Calculated properties

AsTe [Cmcm, orthorhombic] by SCAN+rVV10 → near-Fermi-level density of states (DOS, window half-width ≈ 0.2 eV) 0.458 states/eV per atom
LuCuP$_{2}$ [P4/nmm, tetragonal] by MACE-MPA-0 (machine-learned potential) → V/N 16.1 Å³/atom
Nb3VSi2Sn2 [P-6m2] by DFT-r2SCAN → formation energy -0.19 eV atom⁻¹
rhombohedral KNbO$_{3}$ [R3m, rhombohedral], +2% (10$\bar{1}$0) biaxial strain by B3PW91 → theoretical smallest valence-to-conduction band gap at the same k-point 4.694 eV
CaRu2S5O [Cm], +2% uniaxial strain along [100] by M11-L → theoretical band gap E$_{g}$ 0.00 eV
Ba$_{2}$UMnO$_{6}$ [Fm$\bar{3}$m, cubic] by PET-OMat-S (machine-learned potential) (remark: doubtful: the cell is unstable against strain in DFT) → bulk modulus B$_{0}$ 99 GPa
Pt$_{2}$Fe$_{5}$Pd$_{3}$ [P2/m, monoclinic] by AM05+SOC → near-Fermi-level density of states (DOS, window half-width ≈ 0.2 eV) 0.672 states/eV per atom, max. atomic spin moment m$_{s}$ 2.881 μB, maximum absolute site-resolved orbital moment m$_{orb}$ 0.069 μB
ordered Ga$_{0.5}$Al$_{0.5}$N [P$\bar{3}$m1, trigonal] by rev-vdW-DF2 → V/N 10.7 Å³/atom
TiPt2S2Se4 [Cm], +4.5% shear strain between [100] and [010] by vdW-DF → theoretical smallest valence-to-conduction band gap at the same k-point 0.831 eV
LiAgCuTaTe$_{4}$ [P222, orthorhombic] by DFT-PBEsol → theoretical band gap E$_{g}$ 0.93 eV
Ba2Mo2PO5 [P4/mmm] by MACE-MPA-0 (machine-learned potential) → lowest zone-center optical phonon frequency (negative if imaginary) -149.4 cm-1
Cd$_{4}$Ga$_{6}$O$_{12}$S [I$\bar{4}$3m, cubic] by DFT-r2SCAN → R at 589 nm 10.55 %, 589 nm refractive index 1.962, extinction coefficient κ (λ = 589 nm) 0.000, 193 nm refractive index 1.694, extinction coefficient κ (λ = 193 nm) 0.568